DFT results

tetragonal Br₂Cl₄Rb₂V (I4/mmm)
functional: MACE-MPA-0 (machine-learned potential)
remark: without LO-TO splitting
highest optical phonon frequency at Γ: 310 cm⁻¹

tetragonal AlCuIrRu (P4mm)
functional: HSE06
density of states within about 0.4 eV of the Fermi energy: 0.547 states/eV per atom

triclinic Mo₁₃V₂(010) surface (P1̄), d_slab = 12.7 Å
functional: BLYP
remark: doubtful: it includes the strain energy of another functional's geometry
E_surf: 2.38 J/m^2

cubic CoHfInPd (F4̄3m), palladium-site copper (Cu_Pd), 1 out of 8
functional: PBEsol
substitution energy E_sub: 0.95 eV